First-principles data

Compound & Space group & Method & Result \\
\hline
Zn$_2$BiI (zinc bismuth iodide) & P4/mmm & WC & cell volume per atom 25 Å3/atom \\
CrPd & P4/mmm & PET-OMat-S (machine-learned potential) & formation energy from the elements 0.2 eV per atom \\